DFT results

Chemical (antisite) disorder in Ni$_2$Al$_3$ (No. 164) (long-range atomic order 0.90, ordered limit 1, random limit 0) was studied in GGA-PBEsol, where its typical d$_{NN}$(Ni–Ni) equals 2.68 Å, its typical nearest-neighbor distance from Ni to Al equals 2.40 Å and its typical d$_{NN}$(Al–Al) equals 2.68 Å.
Aluminum atoms randomly occupying nickel lattice sites in NiAl (No. 221) (Ni-site fraction 12%, overall site fraction 6.1/100) was studied in GGA-PBEsol, where its typical d$_{NN}$(Ni–Ni) equals 2.84 Å, its typical nearest-neighbor distance from Ni to Al equals 2.43 Å and its typical d$_{NN}$(Al–Al) equals 2.64 Å.